| Formula | Space group | Functional | Result |
|---|---|---|---|
| HfFe2Se4 | C2/m | r2SCAN+rVV10 | calculated electronic band gap 0.05 eV |
| Be2CON2 | Fmm2 | r2SCAN+rVV10 | net magnetization 0.00 Bohr magnetons per atom |